{"compound": "rhombohedral CuAlO2(01-12)/rhombohedral Al4C3(0001) junction", "method": "r2SCAN+rVV10", "ideal work of separation (W_sep) [J/m^2]": 0.95, "d_min (film–substrate) [Å]": 1.93, "interface dipole potential step ΔV [eV]": -0.23}
{"compound": "tetragonal Mn2Au(110)/trigonal TiSe2(0001) junction", "method": "r2SCAN+rVV10", "ideal work of separation (W_sep) [J/m^2]": 1.16, "d_min (film–substrate) [Å]": 2.53, "interfacial contact potential [eV]": -0.76}
{"compound": "I4/mmm Rb2CaH4(001) on F-43m DyNiSb(100)", "method": "r2SCAN+rVV10", "ideal work of separation (W_sep) [J/m^2]": 0.90, "d_min (film–substrate) [Å]": 1.69, "interface dipole potential step ΔV [eV]": -2.92}
{"compound": "hexagonal Ti3Se4(10-10)/cubic YNi2(110) junction", "method": "r2SCAN+rVV10", "ideal work of separation (W_sep) [J/m^2]": 2.13, "d_min (film–substrate) [Å]": 2.29, "interfacial contact potential [eV]": 0.69}
{"compound": "Cm B4C(010) on C2/c LuNbO4(010)", "method": "r2SCAN+rVV10", "ideal work of separation (W_sep) [J/m^2]": 1.70, "d_min (film–substrate) [Å]": 1.41, "interface dipole potential step ΔV [eV]": 0.27}
{"compound": "tetragonal Ti5Te4(110)/orthorhombic Zn2PN3(100) junction", "method": "r2SCAN+rVV10", "remark": "this method failed a lab check: work of separation", "ideal work of separation (W_sep) [J/m^2]": 0.94}
{"compound": "tetragonal MnPd(110)/cubic ErMg(110) junction", "method": "r2SCAN+rVV10", "ideal work of separation (W_sep) [J/m^2]": 2.86, "d_min (film–substrate) [Å]": 2.55, "interfacial contact potential [eV]": 0.34}
{"compound": "tetragonal V5Si3(110)/orthorhombic BaPd(010) junction", "method": "r2SCAN+rVV10", "ideal work of separation (W_sep) [J/m^2]": 1.94, "d_min (film–substrate) [Å]": 2.42, "interfacial contact potential [eV]": 2.67}
{"compound": "Pt(111) bonded to SnO2(100)", "method": "r2SCAN+rVV10", "remark": "this method failed a lab check: a work of adhesion's change between two substrates", "separation work [J/m^2]": 1.39, "metal–substrate work of adhesion W_a (not exceeding 2σ_metal) [J/m^2]": 1.39, "equilibrium contact angle [degrees]": 110}
{"compound": "Au(001) bonded to rutile-type GeO2(100)", "method": "r2SCAN+rVV10", "remark": "this method failed a lab check: a work of adhesion's change between two substrates", "separation work [J/m^2]": 0.53, "metal–substrate work of adhesion W_a (not exceeding 2σ_metal) [J/m^2]": 0.53, "equilibrium contact angle [degrees]": 128}
{"compound": "cubic Rh2P(100)/cubic ZnTe(100) junction", "method": "r2SCAN+rVV10", "remark": "this method failed a lab check: work of separation", "ideal work of separation (W_sep) [J/m^2]": 2.34}
{"compound": "hexagonal Ta4AlC3(0001)/orthorhombic CdP2(100) junction", "method": "r2SCAN+rVV10", "remark": "this method failed a lab check: work of separation", "ideal work of separation (W_sep) [J/m^2]": 2.29}
{"compound": "monoclinic As2Te3(100)/rhombohedral GaF3(0001) junction", "method": "r2SCAN+rVV10", "ideal work of separation (W_sep) [J/m^2]": 0.24, "d_min (film–substrate) [Å]": 2.66, "interface dipole potential step ΔV [eV]": -2.44}
{"compound": "Bi(0001) bonded to VSi2(0001)", "method": "r2SCAN+rVV10", "separation work [J/m^2]": 0.81, "metal–substrate work of adhesion W_a (not exceeding 2σ_metal) [J/m^2]": 0.62, "equilibrium contact angle [degrees]": 0, "interfacial separation [Å]": 2.64}
{"compound": "Pb(111) on GaN(11−20) (wurtzite structure)", "method": "r2SCAN+rVV10", "remark": "this method failed its lab check", "separation work [J/m^2]": 0.81, "metal–substrate work of adhesion W_a (not exceeding 2σ_metal) [J/m^2]": 0.81, "equilibrium contact angle [degrees]": 42}
{"compound": "tetragonal MnIr(110)/tetragonal TiGa3(001) junction", "method": "r2SCAN+rVV10", "ideal work of separation (W_sep) [J/m^2]": 5.21, "d_min (film–substrate) [Å]": 2.59, "interfacial contact potential [eV]": 0.53}